{"formula": "chlorinated monoclinic HfO2(-111), with 9.2 Cl per nm²", "case": "top Hf atom (originally bonded to 4 O and 3 Cl) carrying 4 CH3COO (the surface has 4 Cl fewer), 1.31 nm² cell", "xc": "r2SCAN+rVV10", "remark": "includes the strain of a crowded layer", "Bader net atomic charge (NAC) of Hf [e]": 2.70, "total Bader charge of the ligands [e]": -2.79, "outward displacement of the Hf atom [Å]": 2.38, "minimum Hf-surface bond length [Å]": 2.01, "remaining back-bond count of the Hf atom to the surface": 2}
{"formula": "rock-salt PbSe", "sg": "Fm-3m, No. 225", "case": "Hf-for-Pb substitution (Hf_Pb)", "xc": "r2SCAN+rVV10", "Bader charge of the Hf atom in charge state +2 [e]": 2.10}
{"formula": "fluorinated monoclinic HfO2(-111), with 18.3 F per nm²", "case": "top Hf atom (originally bonded to 6 F; already out on the surface, 6.3 Å from its lattice site) carrying 4 CH3COO (the surface has 4 F fewer), in a rebuilt form of the surface, 1.31 nm² cell", "xc": "r2SCAN+rVV10", "remark": "crowded by its periodic images; includes a rearrangement of the surface; the surface has many rebuilt forms, and lower ones may exist; the surface is metastable, as it has a lower form", "Bader net atomic charge (NAC) of Hf [e]": 2.87, "total Bader charge of the ligands [e]": -2.65, "outward displacement of the Hf atom [Å]": 0.00, "minimum Hf-surface bond length [Å]": 2.08, "remaining back-bond count of the Hf atom to the surface": 2}